DFT results

LDA predicts that an Al dopant on a Zn site (AlZn) (site 1 of 3) in Ag3Zn3Sn2 [Pm] (with 16.7% aluminum and -0.5% equibiaxial strain parallel to (010) in the ordered crystal's frame) has a density of states N(E) averaged over approximately EF ± 0.4 eV of 0.305 states/eV per atom. HSE06 gives a (010) slab of YCN [C2/m] (d_slab = 3.7 Å) a calculated energy band gap of 0.68 eV. SevenNet-0 (machine-learned potential) gives a (010) slab of ordered Ga0.5Al0.5Sb [Pmc21] (d_slab = 22.7 Å) a surface energy per unit area of 0.43 J/m². SevenNet-l3i5 (machine-learned potential) gives a (11-20) slab of InGaNSb [R3m] (d_slab = 7.8 Å) a surface energy per unit area of 0.26 J/m².